Calculated properties

The reaction Sn* + 4 F* + CO(g) → Sn vacancy + SnF4(CO)(g) at a top Sn atom (originally bonded to 6 F) on SnF4(001) (1.65 nm² cell) was studied in HSE06-D3(BJ)//r²SCAN+rVV10 (remark: not checked against measurements), where its energy of the overall reaction per atom removed equals 3.76 eV.

Within rev-vdW-DF2//r²SCAN+rVV10, the reaction Zr* + 4 F* + 3 SiI4(g) → Zr vacancy + ZrFI3(g) + 3 SiFI3(g) at a top Zr atom (originally bonded to 6 F) on amorphous ZrF4 (1.39 nm² cell) (remark: r2SCAN+rVV10 missed its lab check on which materials etch; one site of one small amorphous model) is found to have an energy of the overall reaction per atom removed of 1.92 eV.

Within r²SCAN+rVV10, the reaction Cu* + 2 Cl* + PEt3(g) → Cu vacancy + CuCl2(PEt3)(g) at a top Cu atom (originally bonded to 4 Cl) on CuCl2(001) (1.67 nm² cell) (remark: not checked against measurements; a lower magnetic state may exist) is found to have an energy of the overall reaction per atom removed of 1.47 eV.

Within rev-vdW-DF2//r²SCAN+rVV10, the etch reaction LaCl3(s) + 3 CH3SH(g) → La(SCH3)3(g) + 3 HCl(g) of bulk LaCl3 in P63/m (remark: only r2SCAN+rVV10 has a lab check's verdict) is found to have an energy of the overall reaction per atom removed of 5.66 eV.

The reaction Hf* + 4 F* + 2 N2H4(g) → Hf vacancy + HfF4(N2H4)2(g) at a top Hf atom (originally bonded to 6 F) on HfF4(100) (1.52 nm² cell) was studied in r²SCAN+rVV10 (remark: not checked against measurements), where its energy of the overall reaction per atom removed equals 1.28 eV.

Within ωB97M-V//r²SCAN+rVV10, the reaction Al* + 3 F* + THF(g) → AlF3(THF)(g) at the added Al atom (originally bonded to 5 F) on α-AlF3(01-12) decorated with a single added AlF3 unit (1.92 nm² cell) (remark: not checked against measurements) is found to have an energy of the overall reaction per atom removed of 1.57 eV.